Calculated properties

According to HSE06 on r2SCAN+rVV10 geometries, polar orthorhombic ZrO2 containing Si on 6.25% of the cation sites in a planar arrangement, adjacent cation planes normal to the b axis being filled in turn (Pbcm-mediated uniform switching, O displaced through the metal planes, Zr30Si2O64 supercell, no external stress) has a computed electronic band gap (at the transition state) of 5.03 eV.